Calculated properties

WC (space group P$\bar{6}$m2, hexagonal), Sn diffusing interstitially; RPBE on r2SCAN geometries (remark: not checked against measurements); E$_{m}$ in the (001) plane: 2.65 eV; dissolution energy of Sn at the rate-limiting saddle point (reference: bulk tin): 16.14 eV